Relaxed structures from a DFT study of interstitial O near the interface of amorphous HfO2 on amorphous InGaZnO4

They can include metastable forms and reference structures, such as a clean host or a free molecule. Learned potentials proposed many of the starting structures, and made any amorphous part.

A periodic cell (Ga20Hf40In20O160Zn20), relaxed in r2SCAN:
260
Lattice="11 0 0 0 11 0 0 0 26.3517" pbc="T T T"
O 7.893 0.979 0.08
O 6.071 8.334 0.113
In 1.759 9.245 0.231
O 5.199 0.033 0.476
O 4.394 5.646 0.458
Ga 0.903 4.278 0.718
O 3.466 8.205 0.691
In 9.557 2.103 0.891
O 10.396 5.519 0.877
Zn 5.269 1.963 1.021
O 0.247 7.89 1.126
O 7.637 9.711 1.548
Zn 7.008 7.45 1.599
O 7.203 5.369 1.708
In 4.872 9.515 1.834
In 9.723 9.515 1.847
O 0.784 10.23 1.841
In 1.913 0.988 1.896
O 0.78 2.791 1.985
O 1.865 5.311 1.992
Zn 7.306 0.545 2.083
O 3.68 2.108 2.197
Ga 9.024 5.452 2.229
In 3.665 6.549 2.226
O 8.818 7.397 2.298
O 6.641 2.366 2.405
Ga 0.684 6.716 2.488
O 9.306 0.761 2.602
O 9.239 3.597 2.642
O 5.394 7.696 2.789
O 3.23 10.399 2.843
Zn 2.965 3.717 2.91
Zn 6.21 4.166 2.922
O 2.013 7.771 3.151
O 5.867 10.812 3.398
O 4.522 4.832 3.476
O 10.477 5.876 3.637
Ga 1.634 9.567 3.563
Zn 4.267 0.902 3.714
In 0.128 3.799 3.778
Zn 8.149 2.446 3.895
O 10.369 9.248 3.912
O 1.238 0.609 4.061
In 10.201 0.35 4.546
In 9.152 7.571 4.508
O 2.007 3.984 4.596
O 7.69 5.967 4.57
In 5.835 7.181 4.763
O 3.723 6.81 4.947
Ga 6.861 10.373 4.854
O 7.334 8.649 4.984
O 6.771 3.276 5.073
O 8.179 0.699 5.199
O 10.181 2.625 5.178
O 3.757 1.738 5.369
O 2.079 9.414 5.422
In 3.682 4.795 5.535
Ga 7.272 4.807 5.943
In 2.036 0.63 6.042
Zn 5.419 2.179 6.103
Ga 3.044 8.012 6.111
O 5.977 0.126 6.309
O 5.655 5.619 6.357
O 10.987 10.717 6.42
O 9.959 7.487 6.454
O 4.787 8.519 6.684
Zn 0.428 8.767 6.726
Ga 10.621 3.06 6.918
Ga 7.71 1.002 7.075
O 0.066 4.765 7.438
O 1.87 7.409 7.378
O 1.01 1.94 7.53
O 8.32 4.91 7.46
Ga 4.885 10.184 7.472
O 3.293 4.426 7.551
Ga 9.754 6.103 7.601
O 9.17 2.187 7.735
Zn 5.628 7.046 7.705
O 3.135 10.741 7.67
O 6.452 2.269 7.756
Zn 1.763 5.585 8.011
O 8.428 10.552 7.953
In 10.375 0.345 8.302
O 7.189 7.395 8.74
O 0.588 9.506 8.771
In 7.839 3.449 9.002
O 5.739 10.482 9.039
Zn 2.055 2.36 9.052
Ga 4.271 4.585 9.182
O 4.484 6.494 9.162
Ga 2.344 10.039 9.218
O 10.155 6.7 9.337
In 7.542 9.324 9.351
Zn 5.534 1.419 9.513
O 3.944 2.77 9.622
O 6.093 4.536 9.998
O 2.407 5.421 10.046
Ga 10.844 8.341 10.026
O 3.62 8.974 9.991
O 2.118 0.556 10.182
O 10.094 0.844 10.211
O 7.208 1.966 10.377
Ga 3.112 7.192 10.424
In 6.262 6.682 10.547
O 9.004 4.002 10.716
O 9.282 9.096 10.677
Ga 9.509 5.758 10.827
O 1.345 2.857 10.856
O 1.368 7.935 10.988
O 6.408 8.853 11.143
Ga 4.824 9.889 11.192
O 4.933 0.721 11.316
Zn 0.593 0.705 11.426
In 8.542 0.819 11.532
In 3.269 1.888 11.508
Ga 1.524 4.558 11.471
Zn 6.694 3.359 11.747
O 8.073 6.538 11.653
O 4.431 6.764 11.769
O 10.996 5.526 11.87
O 3.092 4.008 12.572
In 8.464 8.554 12.598
In 9.733 3.335 12.74
O 0.807 10.154 12.662
O 10.349 1.39 12.813
Ga 4.312 5.357 12.885
Ga 1.13 8.388 12.871
O 4.053 9.513 12.86
O 7.821 2.304 13.002
O 5.984 4.555 13.125
O 7.929 10.585 13.076
O 2.586 1.331 13.41
O 1.964 6.774 13.439
O 10.367 7.761 13.359
O 0.632 3.976 13.612
Zn 7.456 5.902 13.699
Zn 5.435 8.549 13.652
O 9.162 4.933 13.934
O 7.081 7.759 13.892
Zn 10.678 10.845 14.039
Hf 0.088 5.947 14.086
Zn 2.96 10.495 14.198
Hf 2.156 2.953 14.376
Hf 7.665 0.986 14.672
O 4.232 5.675 14.704
O 1.831 8.84 14.892
O 6.043 2.337 15.193
Hf 2.956 7.202 15.321
O 9.233 0.02 15.428
Hf 5.463 4.239 15.477
O 4.661 8.314 15.458
O 0.768 0.058 15.649
O 8.994 2.51 15.576
O 7.14 5.298 15.729
O 1.605 5.609 15.703
O 3.58 3.135 15.813
O 6.345 10.85 15.825
O 0.989 2.503 15.902
O 10.149 6.08 15.918
O 3.593 10.978 15.961
Hf 8.984 4.456 16.137
Hf 4.838 1.301 16.539
Hf 10.384 1.268 16.606
Hf 5.875 9.084 16.846
Hf 1.172 9.556 16.854
O 7.501 8.002 16.975
O 2.347 7.681 17.221
O 10.754 8.113 17.258
O 10.848 4.123 17.439
Hf 0.594 6.253 17.418
Hf 1.953 3.264 17.539
O 5.441 4.284 17.455
O 10.491 10.54 17.883
O 8.27 4.593 17.972
O 5.071 7.39 17.956
O 6.014 1.437 18.161
O 3.573 2.174 18.238
Hf 6.668 6.069 18.163
Hf 9.009 8.662 18.21
O 9.366 1.903 18.283
O 2.342 10.164 18.32
O 2.087 5.071 18.53
O 1.089 1.875 18.614
O 5.129 9.893 18.597
O 7.953 10.311 18.656
Hf 3.545 8.434 19.049
Hf 5.292 3.173 19.238
Hf 9.852 3.729 19.239
O 8.092 7.098 19.229
O 10.599 5.948 19.264
Hf 9.647 0.396 19.627
Hf 2.625 0.734 19.675
Hf 6.348 0.185 19.838
O 5.822 5.27 19.769
O 1.674 7.707 19.752
O 9.975 8.714 20.041
O 6.886 2.493 20.271
O 4.596 1.222 20.408
Hf 1.391 5.695 20.394
O 8.668 4.706 20.511
O 0.496 0.077 20.592
O 3.016 9.874 20.64
O 9.715 2.171 20.746
O 0.485 3.926 20.669
O 4.271 7.548 20.706
O 4.139 3.768 20.803
Hf 9.264 6.619 20.892
O 8.144 0.114 20.992
Hf 0.766 9.054 21.084
O 2.295 1.884 21.372
O 6.016 9.834 21.504
Hf 4.685 5.659 21.614
Hf 7.627 3.529 21.811
O 0.164 6.874 21.761
Hf 0.405 2.159 21.855
O 7.943 7.726 21.907
O 2.562 5.847 21.999
Hf 4.15 2.268 22.337
O 6.514 5.14 22.315
Hf 4.191 9.148 22.285
Hf 7.929 9.687 22.428
O 2.082 8.6 22.615
O 10.114 9.453 22.591
O 4.056 0.155 22.855
O 6.189 2.379 22.917
O 8.93 5.463 22.863
O 5.104 7.316 23.129
O 4.165 4.219 23.229
O 8.767 2.77 23.311
O 0.629 0.734 23.449
O 0.44 3.323 23.506
Hf 1.547 6.87 23.462
Hf 7.263 6.635 23.59
O 8.54 0.016 24.04
O 7.283 8.676 24.144
O 3.285 2.049 24.305
Hf 9.718 4.331 24.373
Hf 10.429 10.344 24.393
O 3.96 9.196 24.531
O 6.145 0.223 24.575
Hf 7.327 1.913 24.595
O 0.104 5.943 24.604
O 2.965 6.263 24.72
Hf 4.146 0.172 24.882
O 5.905 5.755 24.914
O 0.629 8.55 24.898
Hf 1.225 1.991 24.992
Hf 4.027 4.277 25.195
O 8.513 6.275 25.265
Hf 4.596 7.344 25.338
O 8.261 3.528 25.646
O 5.592 2.995 25.754
Hf 7.292 9.948 25.804
O 10.816 0.736 25.922
O 10.78 3.264 25.925
Hf 10.177 7.2 25.882
O 9.327 9.181 25.935
O 2.284 3.617 26.014
O 2.398 0.319 26.113
Zn 6.866 4.744 26.269

A periodic cell (Ga40Hf80In40O321Zn40), relaxed in HSE06:
521
Lattice="11 11 0 -11 11 0 0 0 26.3517" pbc="T T T"
O -4.939 8.419 0.108
O 6.046 8.409 0.106
O -3.085 12.087 0.054
O 7.894 12.084 0.064
In -9.289 9.326 0.234
In 1.714 9.313 0.241
O 4.354 5.719 0.429
O 4.364 16.753 0.405
O -5.809 11.104 0.484
O 5.194 11.078 0.468
Ga 0.844 4.317 0.714
O -7.563 8.307 0.652
O 3.423 8.271 0.657
Ga 0.824 15.351 0.667
O -0.65 16.606 0.849
In -1.414 2.096 0.931
O -0.629 5.584 0.881
In -1.395 13.096 0.92
Zn -5.793 13.043 1.011
Zn 5.246 13.011 1.004
O 0.191 7.95 1.123
O 0.176 18.977 1.114
O -3.329 9.801 1.509
O 7.657 9.778 1.499
Zn -4.038 7.474 1.589
Zn 6.968 7.49 1.586
O -3.816 5.406 1.677
O -3.824 16.418 1.675
In -6.155 9.58 1.815
In 4.841 9.552 1.802
O 0.721 10.28 1.842
In -1.305 9.504 1.871
O -10.244 10.285 1.858
In -9.118 12.027 1.922
In 1.882 12.013 1.913
O 0.742 13.823 1.938
O 1.826 16.398 1.89
In -1.301 20.549 1.872
O 0.722 2.816 1.984
O 1.832 5.347 1.974
Zn -3.737 11.613 2.038
Zn 7.289 11.585 2.079
Ga -2.008 5.487 2.224
In 3.625 6.601 2.189
O -7.375 13.149 2.215
O 3.643 13.124 2.18
Ga -2.011 16.514 2.208
In 3.628 17.646 2.155
O -2.233 7.434 2.314
O -2.232 18.449 2.318
O -4.415 13.425 2.383
O 6.591 13.387 2.426
Ga 0.638 17.768 2.446
Ga 0.641 6.744 2.462
O 9.289 11.793 2.631
O -1.775 14.668 2.626
O -1.804 3.636 2.674
O -1.764 11.897 2.691
Zn 2.902 14.79 2.718
O 5.342 7.736 2.777
O -5.644 7.768 2.786
O -7.792 10.434 2.844
O 3.192 10.416 2.795
Zn 2.937 3.783 2.901
Zn -4.815 15.228 2.911
Zn 6.198 15.21 2.902
O 1.973 7.806 3.11
O 1.975 18.823 3.094
O 4.472 15.907 3.314
O 5.86 10.804 3.38
O -5.141 10.859 3.394
O 4.488 4.89 3.467
O -0.55 5.908 3.627
Ga -9.378 9.605 3.576
Ga 1.626 9.599 3.563
O -0.543 16.922 3.61
Zn -6.769 11.929 3.716
Zn 4.26 11.907 3.687
In 0.082 3.829 3.794
Zn -2.868 13.449 3.825
In 0.076 14.829 3.76
O -0.718 9.279 3.927
Zn 8.068 13.473 3.93
O -0.69 20.28 3.931
O -9.785 11.595 4.108
O 1.201 11.57 4.082
O 1.982 15.023 4.43
In -1.897 7.587 4.521
O -3.35 16.99 4.534
In -1.895 18.594 4.512
O 1.973 4.011 4.583
O -3.357 6.007 4.559
In -0.816 11.361 4.599
In 10.178 11.365 4.592
In 5.784 7.19 4.747
In -5.206 7.254 4.778
Ga -4.157 10.403 4.845
Ga 6.817 10.381 4.859
O 3.669 17.875 4.902
O 3.676 6.837 4.957
O 7.281 8.649 4.981
O -3.703 8.679 4.992
O -4.217 14.274 5.042
O 6.669 14.325 5.081
O -0.804 2.627 5.201
O 8.152 11.701 5.207
O -0.757 13.634 5.207
O -2.826 11.678 5.254
In 3.657 15.862 5.291
O -8.963 9.407 5.44
O 2.032 9.398 5.424
O 3.761 12.483 5.404
O -7.262 12.692 5.41
In 3.621 4.84 5.54
Ga -3.797 4.852 5.926
Ga -3.738 15.818 5.896
Ga 2.994 8.014 6.142
In -8.992 11.609 6.093
In 2.009 11.566 6.082
Zn -5.564 13.152 6.061
Ga 2.989 19.004 6.139
O -5.408 5.693 6.289
O -5.033 11.071 6.337
Zn 5.204 13.342 6.288
O -5.363 16.61 6.311
O 6.015 11.048 6.379
O -1.102 7.482 6.47
O -0.056 10.723 6.498
O -1.069 18.474 6.454
O -0.058 21.735 6.492
O 4.74 8.466 6.727
O -6.273 8.441 6.765
Zn 0.367 8.773 6.761
Zn 0.379 19.784 6.753
Ga -0.38 3.033 6.947
O 3.575 14.603 6.939
Ga -0.341 14.031 6.956
Ga -3.26 11.973 7.098
Ga 7.677 11.965 7.072
O 0.04 4.748 7.443
O -2.72 4.899 7.434
O 1.806 7.423 7.395
O -2.64 15.884 7.385
O 1.822 18.388 7.39
Ga -6.138 10.129 7.477
Ga 4.865 10.139 7.478
O 0.126 15.738 7.461
O 0.988 1.909 7.599
O 3.272 4.51 7.554
Ga -1.269 6.076 7.595
O 0.993 12.876 7.63
Ga -1.198 17.066 7.578
Zn 5.543 6.96 7.73
O -7.88 10.699 7.702
O 3.114 10.665 7.719
O -4.529 13.243 7.703
O -1.824 2.158 7.765
Zn -5.576 6.877 7.825
O -1.802 13.161 7.766
O 6.465 13.238 7.757
O 3.504 15.69 7.896
Zn 1.72 5.601 8.083
O -2.558 10.596 8.099
O 8.426 10.592 8.071
Zn 1.73 16.636 8.229
In -0.61 11.376 8.44
In 10.36 11.37 8.421
O -3.895 7.284 8.723
O 7.173 7.273 8.703
O 0.572 9.523 8.844
O 0.587 20.519 8.826
In -3.198 14.456 8.917
In -3.187 3.432 8.957
O -5.276 10.418 9.047
O 5.721 10.369 9.067
Zn 2.084 13.183 9.148
Zn 2.001 2.258 9.165
Ga 4.188 4.53 9.238
O 4.5 6.418 9.26
O -0.788 6.667 9.336
In -3.471 9.187 9.259
In 7.544 9.186 9.266
Ga -8.642 9.999 9.261
Ga 2.358 9.951 9.267
O -0.728 17.653 9.334
Zn -5.511 12.404 9.432
Zn 5.55 12.336 9.486
O -7.088 13.689 9.541
O 4.513 17.407 9.471
O 3.974 13.598 9.578
Ga 4.243 15.473 9.726
O -7.377 8.922 10.032
O 3.622 8.872 10.028
O -4.903 15.462 9.992
O 2.375 5.393 10.104
Ga -0.13 8.321 10.071
Ga -0.109 19.329 10.069
O 6.158 15.48 10.161
O 2.305 16.486 10.189
O 2.161 11.423 10.299
O -8.861 11.47 10.285
O -3.823 12.949 10.272
O 7.201 12.945 10.321
O -0.918 11.926 10.402
O 10.097 11.876 10.389
Ga 3.141 7.115 10.548
O -1.979 3.958 10.632
In -4.655 6.647 10.626
In 6.319 6.577 10.55
O -1.748 9.028 10.605
O -1.972 14.955 10.559
O -1.74 19.997 10.595
Ga 3.144 18.187 10.655
Ga -1.388 5.689 10.798
Ga -1.374 16.676 10.78
O 1.333 2.76 10.947
O 1.447 13.736 10.944
O 1.366 7.896 11.071
O 6.486 8.744 11.098
O -4.519 8.822 11.106
Ga 4.915 9.802 11.115
Ga -6.09 9.883 11.105
O 1.374 18.955 11.103
In -2.694 11.645 11.35
O 5.074 11.622 11.345
O -5.968 11.713 11.297
In 8.354 11.675 11.401
Zn 0.641 11.63 11.54
Ga 1.682 4.414 11.63
O -2.812 6.454 11.648
Zn -10.363 11.605 11.568
In 3.412 12.794 11.564
In -7.641 12.854 11.567
Ga 1.7 15.398 11.643
O -2.829 17.403 11.614
Zn -4.294 14.315 11.684
Zn 6.82 14.369 11.76
O 3.674 15.024 11.841
O -0.007 5.235 11.918
O 4.534 6.716 11.864
O -0.034 16.146 11.927
O -6.444 6.812 12.005
O 3.455 3.918 12.165
In -1.215 14.223 12.441
In -1.124 3.266 12.507
In -2.43 19.438 12.533
In -2.404 8.469 12.566
O 0.307 9.977 12.567
O 0.244 20.959 12.587
O 4.224 9.387 12.798
O -6.758 9.478 12.79
Ga 4.444 5.22 12.893
O -3.086 13.163 12.876
O 7.946 13.176 12.923
Ga 4.489 16.237 12.921
Ga 1.054 8.34 12.957
O -2.901 10.523 13.02
O 8.098 10.502 13.033
Ga 1.021 19.348 12.986
O -4.839 15.508 13.134
O -0.237 1.568 13.196
O -0.177 12.626 13.178
O 6.201 15.546 13.225
O -8.385 12.03 13.312
O -0.622 18.46 13.347
O -0.61 7.513 13.375
O 2.717 12.065 13.355
O 1.998 17.726 13.446
O 2.004 6.71 13.452
Zn -5.5 8.265 13.477
Zn 5.531 8.258 13.515
O 1.127 3.919 13.599
O 1.375 14.97 13.552
Zn -3.246 16.775 13.688
Zn -3.243 5.84 13.779
O 7.231 7.616 13.827
O -3.778 7.67 13.842
O -1.623 4.637 14.01
Zn 10.243 10.739 13.968
Zn -0.677 10.764 13.958
O -1.582 15.583 13.986
Hf 0.224 5.748 14.139
Zn -7.741 10.346 14.15
Hf 0.234 16.719 14.112
Zn 3.293 10.329 14.161
Hf 1.421 2.125 14.475
Hf 1.467 13.163 14.454
Hf -3.563 11.967 14.633
O 4.259 5.529 14.716
O 1.851 8.87 14.74
Hf 7.422 11.986 14.652
O 4.212 16.47 14.732
O 1.837 19.871 14.747
O -5.337 13.263 15.087
O 5.664 13.27 15.1
Hf 2.987 7.156 15.267
O -6.288 8.19 15.318
O 4.72 8.217 15.342
Hf 2.976 18.147 15.264
O -2 10.909 15.378
O 8.955 10.902 15.416
Hf -5.334 15.242 15.402
Hf 5.672 15.245 15.427
O -10.334 11.329 15.521
O 0.696 11.344 15.505
O -3.646 16.176 15.623
O -3.664 5.232 15.728
O -4.894 10.833 15.723
O 6.087 10.84 15.731
O -2.542 13.365 15.703
O 8.437 13.377 15.733
O 1.646 5.684 15.825
O -8.124 13.623 15.844
O 1.641 16.672 15.819
O 0.095 2.803 15.943
O -0.797 6.028 15.926
O 2.896 13.628 15.861
O 0.124 13.83 15.9
O -0.795 17.018 15.892
O -7.643 10.744 16.054
O 3.354 10.741 16.067
Hf -1.808 4.285 16.215
Hf -1.813 15.283 16.183
Hf -6.469 12.266 16.531
Hf 4.524 12.268 16.543
Hf -0.994 1.169 16.588
Hf -0.966 12.185 16.562
Hf -9.693 9.743 16.72
Hf 1.319 9.753 16.713
Hf -5.16 9.034 16.767
Hf 5.844 9.048 16.793
O 7.514 8.046 16.94
O -3.481 8.058 16.934
O 2.405 7.87 17.136
O -0.185 8.272 17.136
O 2.398 18.864 17.131
O -0.198 19.265 17.128
O -5.594 15.302 17.34
O 5.383 15.29 17.358
Hf 0.59 17.414 17.433
Hf 1.767 3.358 17.482
Hf 0.605 6.424 17.451
Hf 1.772 14.363 17.481
O -0.118 15.343 17.646
O -0.113 4.346 17.66
O -0.509 10.62 17.796
O 10.488 10.607 17.816
O -5.9 7.412 17.911
O 5.096 7.423 17.926
O -2.695 15.644 17.943
O -2.683 4.611 17.98
O -5.143 12.479 18.042
Hf -1.952 8.762 18.134
O 5.852 12.478 18.051
Hf -1.958 19.759 18.138
Hf -4.247 6.107 18.154
Hf -4.259 17.121 18.178
O -1.664 1.97 18.312
O -8.736 10.269 18.349
O -1.663 12.988 18.281
O -7.52 13.29 18.255
O 3.472 13.29 18.273
O 2.257 10.269 18.355
O -5.89 9.927 18.507
O 5.099 9.934 18.524
O 2.1 16.159 18.546
O 2.107 5.155 18.551
O -3.031 10.41 18.554
O 7.956 10.4 18.558
O 1.032 12.978 18.632
O 1.041 1.988 18.657
Hf -7.45 8.508 19.013
Hf 3.541 8.511 19.019
O -2.865 7.188 19.198
Hf -5.779 14.219 19.155
Hf 5.22 14.218 19.166
O -2.878 18.202 19.215
Hf -1.163 3.759 19.31
O -0.407 6.143 19.322
Hf -1.177 14.777 19.291
O -0.415 17.149 19.312
Hf -1.321 11.414 19.628
O -5.153 5.294 19.705
O 1.665 7.776 19.686
Hf -4.681 11.255 19.741
Hf 9.679 11.397 19.653
Hf -8.435 11.846 19.682
Hf 2.555 11.848 19.686
O -5.167 16.299 19.711
O 1.671 18.782 19.687
Hf 6.312 11.258 19.753
O -1.011 8.998 19.956
O -1.013 19.996 19.963
O -4.159 13.515 20.173
O 6.838 13.506 20.183
Hf 1.378 5.772 20.372
O -6.437 12.277 20.365
O 4.555 12.277 20.378
Hf 1.373 16.778 20.365
O -2.353 4.761 20.543
O -2.374 15.776 20.519
O -7.993 9.929 20.61
O 2.992 9.929 20.616
O -10.461 11.172 20.611
O 0.528 11.181 20.605
O 0.425 4.037 20.726
O -6.736 7.601 20.655
O 4.254 7.601 20.662
O -1.288 13.197 20.728
O 0.412 15.044 20.711
O -1.274 2.179 20.751
O -6.828 14.829 20.792
O 4.172 14.834 20.798
Hf -1.743 6.669 20.91
O -2.885 11.173 20.913
O 8.105 11.169 20.92
Hf -1.747 17.677 20.913
Hf 0.797 9.133 21.033
Hf 0.804 20.129 21.032
O -5.004 9.924 21.433
O 5.986 9.923 21.44
O -8.719 12.998 21.384
O 2.268 13.01 21.381
Hf 4.662 5.723 21.598
Hf 4.667 16.727 21.591
Hf -3.483 3.56 21.747
O 0.157 7.03 21.742
Hf -3.472 14.562 21.741
O 0.158 18.034 21.738
Hf 0.391 2.234 21.875
O -3.073 7.827 21.861
Hf 0.375 13.243 21.866
O -3.079 18.828 21.87
O 2.54 5.932 21.983
O 2.541 16.935 21.974
Hf -6.808 9.233 22.249
O -4.495 5.224 22.284
Hf 4.183 9.226 22.252
Hf -6.87 13.335 22.32
Hf 4.121 13.334 22.324
O -4.499 16.217 22.286
Hf -3.09 9.777 22.378
Hf 7.896 9.778 22.39
O 2.076 8.688 22.598
O -0.919 9.556 22.565
O 2.083 19.691 22.595
O -0.932 20.559 22.567
O -6.948 11.234 22.843
O 4.035 11.228 22.843
O -2.064 16.62 22.837
O -2.056 5.629 22.857
O -4.83 13.437 22.887
O 6.158 13.441 22.894
O -5.912 7.399 23.082
O 5.081 7.387 23.084
O -2.274 2.88 23.221
O 4.141 4.284 23.209
O -2.258 13.871 23.211
O 4.141 15.29 23.212
Hf 1.526 6.964 23.444
O 0.599 11.819 23.445
Hf 1.532 17.967 23.439
O 0.604 0.814 23.452
O 0.405 3.386 23.529
O 0.41 14.395 23.517
Hf -3.75 6.733 23.559
Hf -3.766 17.733 23.559
O -2.483 11.113 24.009
O 8.506 11.123 24.011
O -3.752 8.777 24.102
O 7.228 8.78 24.105
Hf -1.314 4.41 24.328
O -7.75 13.114 24.295
O 3.25 13.11 24.297
Hf -1.32 15.422 24.316
Hf -0.596 10.409 24.367
Hf 10.392 10.412 24.367
O -7.026 9.281 24.493
O 3.968 9.268 24.495
O 0.092 6.014 24.588
O -4.872 11.325 24.591
O 6.116 11.331 24.583
Hf -3.656 12.989 24.553
Hf 7.334 12.99 24.561
O 0.091 17.023 24.578
O 2.945 6.343 24.692
O 2.955 17.36 24.683
O -5.11 5.863 24.877
O 0.618 8.624 24.889
Hf -6.869 11.248 24.872
Hf 4.121 11.238 24.869
O -5.123 16.859 24.888
O 0.618 19.635 24.883
Hf 1.196 2.051 25.002
Hf 1.196 13.061 24.989
Hf 3.969 4.358 25.173
O -2.511 6.379 25.247
Hf 3.98 15.37 25.171
O -2.513 17.391 25.223
Hf -6.415 7.438 25.301
Hf 4.571 7.425 25.313
O -2.807 3.642 25.527
O -2.824 14.657 25.5
Hf -3.711 10.027 25.779
Hf 7.268 10.031 25.782
O -5.479 14.095 25.761
O 5.53 14.103 25.771
Hf -0.852 18.284 25.839
O -0.189 0.777 25.923
O -0.298 3.31 25.932
Hf -0.845 7.267 25.852
O -1.691 9.242 25.879
O -0.19 11.788 25.914
O -0.308 14.321 25.908
O -1.703 20.252 25.87
O 2.227 3.686 26.001
O 2.226 14.706 25.98
O -8.612 11.379 26.122
O 2.379 11.364 26.114
Zn -4.187 4.81 26.231
Zn -4.206 15.799 26.241
